Computed values

Task: estimate the r²SCAN+D3(BJ) result for C$_{2}$F$_{3}$N [No. 36] (under 3 GPa).
Answer: m$_{e}$* 2.08 m_0

Q: What does r²SCAN give for ordered BeHg$_{0.5}$Zn$_{0.5}$S$_{2}$ [No. 8]?
A: The m$_{e}$* is 0.24 m_0.

Q: What does PBEsol give for NaBeSb (sodium beryllium antimonide) [No. 129] (same cell size and shape as NaBeAs) (remark: doubtful: two programs disagree under PBEsol)?
A: The m$_{e}$* is 0.45 m_0.

Task: estimate the PBEsol result for LuTaO$_{4}$ (lutetium tantalum oxide) [No. 36] (+2% [001] uniaxial strain).
Answer: m$_{e}$* 1.65 m_0

Q: What does SCAN give for Bi$_{2}$Si$_{3}$Se$_{9}$ [No. 176]?
A: The m$_{e}$* is 0.64 m_0.

Task: estimate the HSE06+D3(BJ) result for C$_{22}$H$_{15}$Cl$_{2}$O$_{6}$P [No. 1] (remark: doubtful).
Answer: m$_{e}$* 4.21 m_0

Task: estimate the r²SCAN result for Mg$_{4}$HgPbSe$_{4}$Te$_{2}$ [No. 8] (under biaxial strain of -3% in the (010) plane).
Answer: m$_{e}$* 0.25 m_0

Task: estimate the r²SCAN result for Na$_{5}$InF$_{8}$ (sodium indium fluoride) [No. 82].
Answer: m$_{e}$* 0.64 m_0

Measurements on unstrained SrO (Fm-3m) find an electron mass of 0.77 m_e (polaron, Hall mobility).
Task: estimate the WC result for SrO (strontium oxide) [No. 194] (under biaxial strain of +2% in the (11-20) plane).
Answer: m$_{e}$* 0.33 m_0

Task: estimate the HSE06+D3 result for TaOBr$_{3}$ [No. 39] (remark: doubtful: the result may have an error that comes from the set-up or the analysis).
Answer: m$_{e}$* 1.65 m_0

Q: What does r²SCAN give for NaMg$_{2}$AlSeS$_{3}$ [No. 8] (under biaxial strain of +2% in the (010) plane)?
A: The m$_{e}$* is 0.29 m_0.

Q: What does TASK give for AgNa$_{2}$AsS$_{4}$ [No. 31]?
A: The m$_{e}$* is 1.55 m_0.

Task: estimate the rVV10 result for C$_{16}$H$_{11}$BrO [No. 14] (under 1.5 GPa) (remark: doubtful).
Answer: m$_{e}$* 5.23 m_0

Task: estimate the r²SCAN+D3(BJ) result for C$_{12}$H$_{8}$O$_{4}$S$_{4}$ [No. 20].
Answer: m$_{e}$* 1.80 m_0

Task: estimate the HSE12 result for LiAgC2 [P-6m2] (+3% biaxial strain in the (0001) plane, other dimensions held).
Answer: m$_{e}$* 0.37 m_0

Task: estimate the r²SCAN result for BaMg$_{2}$Si$_{2}$O$_{7}$ [No. 15] (uniaxial ε_[100] = +2%, ε$_{⊥}$ = 0).
Answer: m$_{e}$* 0.43 m_0